{"compound": "Cd2Mg2KP3", "space_group": "R-3m", "method": "DFT (r2SCAN)", "remark": "without LO-TO splitting", "maximum zone-center phonon frequency (no LO-TO splitting) [1/cm]": 382}
{"compound": "SnPb2CaTe4", "space_group": "P4/mmm", "system": "keeping the SrPb2SnTe4 lattice", "method": "DFT (r2SCAN)", "remark": "without LO-TO splitting", "maximum zone-center phonon frequency (no LO-TO splitting) [1/cm]": 136}
{"compound": "TiPSe", "space_group": "Immm", "method": "DFT (r2SCAN)", "remark": "without LO-TO splitting", "maximum zone-center phonon frequency (no LO-TO splitting) [1/cm]": 370}
{"compound": "MgCaBaTe3", "space_group": "Cmcm", "method": "PET-OMat-S (machine-learned potential)", "remark": "without LO-TO splitting", "maximum zone-center phonon frequency (no LO-TO splitting) [1/cm]": 268}
{"compound": "InGeSb", "space_group": "Cm", "method": "hybrid DFT (HSE06)", "remark": "without LO-TO splitting", "maximum zone-center phonon frequency (no LO-TO splitting) [1/cm]": 128}
{"compound": "SrAsH", "space_group": "P21/m", "method": "hybrid DFT (HSE06)", "remark": "without LO-TO splitting", "maximum zone-center phonon frequency (no LO-TO splitting) [1/cm]": 2002}
{"compound": "ordered Ge0.75Si0.25O2", "space_group": "Immm", "method": "DFT (r2SCAN)", "remark": "without LO-TO splitting", "maximum zone-center phonon frequency (no LO-TO splitting) [1/cm]": 885}
{"compound": "Sc2AlN3", "space_group": "I4/mmm", "system": "+2.25% uniaxial strain along [001]", "method": "DFT (r2SCAN)", "remark": "without LO-TO splitting", "maximum zone-center phonon frequency (no LO-TO splitting) [1/cm]": 706}
{"compound": "SnAg5", "space_group": "C2", "method": "PET-MAD-S 1.6 (machine-learned potential)", "remark": "without LO-TO splitting", "maximum zone-center phonon frequency (no LO-TO splitting) [1/cm]": 156}
{"compound": "CoCeGe3", "space_group": "I4mm", "system": "uniaxially strained by +0.5% along [100]", "method": "DFT (PBEsol)", "remark": "without LO-TO splitting", "maximum zone-center phonon frequency (no LO-TO splitting) [1/cm]": 313}
{"compound": "In4S2Te3Se", "space_group": "P1", "system": "(010)-plane biaxial strain: -1%", "method": "DFT (r2SCAN)", "remark": "without LO-TO splitting", "maximum zone-center phonon frequency (no LO-TO splitting) [1/cm]": 337}
{"compound": "YbCs2Cl4", "space_group": "I4/mmm", "system": "at 3 GPa", "method": "N12", "remark": "without LO-TO splitting", "maximum zone-center phonon frequency (no LO-TO splitting) [1/cm]": 304}
{"compound": "AlZn2Pt", "space_group": "P63/mmc", "method": "PET-OMat-S (machine-learned potential)", "remark": "without LO-TO splitting", "maximum zone-center phonon frequency (no LO-TO splitting) [1/cm]": 339}
{"compound": "AuSi2P3", "space_group": "Imm2", "method": "MACE-MPA-0 (machine-learned potential)", "remark": "without LO-TO splitting", "maximum zone-center phonon frequency (no LO-TO splitting) [1/cm]": 404}
{"compound": "PdBaO3", "space_group": "C2/m", "method": "DFT (PBEsol)", "remark": "without LO-TO splitting", "maximum zone-center phonon frequency (no LO-TO splitting) [1/cm]": 589}
{"compound": "HfZrS4", "space_group": "P2/m", "method": "HSE06+D3", "remark": "without LO-TO splitting", "maximum zone-center phonon frequency (no LO-TO splitting) [1/cm]": 354}